GGA-PBEsol predicts that hexagonal Tc3Al [P6_3/mmc, no. 194] has a volume of 14 Å³ per atom.

r²SCAN gives Sr2Ge2SeS3 [P21] a volume of 25 Å³ per atom.